DFT results

Within r2SCAN meta-GGA, Nd3Sb5O12 in I-43m is found to have an average volume of neodymium atoms by Bader partitioning of 16.4 Å³, an average volume of antimony atoms by Bader partitioning of 22.7 Å³ and an average volume of oxygen atoms by Bader partitioning of 14.5 Å³.
C13H15N2O5PS in P-1 was studied in r2SCAN+rVV10, where its average volume of carbon atoms by Bader partitioning equals 9.4 Å³, its average volume of hydrogen atoms by Bader partitioning equals 6.1 Å³, its average volume of phosphorus atoms by Bader partitioning equals 4.6 Å³, its average volume of oxygen atoms by Bader partitioning equals 15.9 Å³, its average volume of nitrogen atoms by Bader partitioning equals 11.9 Å³ and its average volume of sulfur atoms by Bader partitioning equals 35.9 Å³.
intermetallic TiRh3 in P63/mmc was studied in r2SCAN meta-GGA, where its average volume of titanium atoms by Bader partitioning equals 8.9 Å³ and its average volume of rhodium atoms by Bader partitioning equals 15.7 Å³.
intermetallic Ti8SnBi2 in C2/m was studied in r2SCAN meta-GGA, where its average volume of titanium atoms by Bader partitioning equals 15.2 Å³, its average volume of tin atoms by Bader partitioning equals 27.4 Å³ and its average volume of bismuth atoms by Bader partitioning equals 29.9 Å³.